First-principles data

At the DFT (r2SCAN) level, monoclinic Cs<sub>3</sub>(HPO<sub>4</sub>)(H<sub>2</sub>PO<sub>4</sub>) (space group Cm, no. 8) shows a distance between the nearest hydrogen and oxygen atoms of 1.01 Å, a distance between the nearest phosphorus and oxygen atoms of 1.50 Å and a distance between the nearest cesium and oxygen atoms of 2.98 Å.